{"compound": "ZrVNbSb", "space_group": "I4/mmm", "method": "DFT (PBEsol)", "average volume per atom [Å³ per atom]": 18}
{"compound": "germanium(II) selenide", "space_group": "P63/mmc", "system": "(10-10) plane strained biaxially by +1.2%", "method": "optB88-vdW", "DOS near EF (about ±0.2 eV) [states/eV per atom]": 0.182, "Fermi velocity averaged over the Fermi surface [10⁵ m/s]": 4.168}